With MACE-MPA-0 (machine-learned potential), we obtain for K2RuI6 in Fm-3m, no. 225 a volume of 40.6 Å³ per atom.
Calculations on CaMnRhP2 in I-4m2, no. 119 with MACE-MPA-0 (machine-learned potential) yield a volume of 15.6 Å³ per atom.
With DFT-PBEsol, we obtain for In7NAs6 in R3m, no. 160 (-0.8% biaxial strain in the (0001) plane) a volume of 26.0 Å³ per atom.
With DFT-PBEsol, we obtain for Ce2N2Cl5 in Cmmm, no. 65 a volume of 26.0 Å³ per atom.